KBiMgIrO6 [R3] was studied in HSE06 hybrid DFT, where its theoretical least direct gap equals 1.69 eV, its density equals 7.33 g/cm³ and its energy above competing phases equals 49 meV/atom.
BiRuO3(OH)2 [Cc] was studied in HSE06 hybrid DFT, where its theoretical least direct gap equals 1.67 eV.
CuMnGeO4 [Pnma] was studied in r2SCAN+U, where its theoretical least direct gap equals 0.66 eV.
Fr8Te3 [Pm-3m] was studied in HSE06 hybrid DFT, where its theoretical least direct gap equals 0.55 eV.
Experimentally, TeSeO4 (Cc) has a density of 4.927 g/cm³ (X-ray diffraction). TeSeO4 [Ima2] was studied in r2SCANh, where its theoretical least direct gap equals 4.31 eV, its theoretical band gap with spin-orbit coupling equals 4.02 eV, its density equals 4.78 g/cm³ and its energy above competing phases equals -12 meV/atom.
Cu3MoO6 [P-1] was studied in r2SCAN meta-GGA, where its theoretical least direct gap equals 0.79 eV.
Within HSE06 hybrid DFT, Ag3Cu2F9 [R-3c] is found to have a theoretical least direct gap of 1.98 eV.
Within HSE06 hybrid DFT, K5Sr4Ta5Tc4O27 [P4/mmm] is found to have a theoretical least direct gap of 1.40 eV.
Cu5InO4 [P2_1/c] was studied in r2SCAN meta-GGA, where its theoretical least direct gap equals 0.11 eV.
Cu2Zr2O5 [P21] (no spin) was studied in r2SCAN meta-GGA, where its theoretical least direct gap equals 0.85 eV.
Within HSE06 hybrid DFT, In5Al7O18 [P222_1] is found to have a theoretical least direct gap of 4.46 eV, a density of 5.56 g/cm³ and an energy above competing phases of 46 meV/atom.
Mn2MoN3 [Cm] was studied in HSE06 hybrid DFT, where its theoretical least direct gap equals 1.23 eV.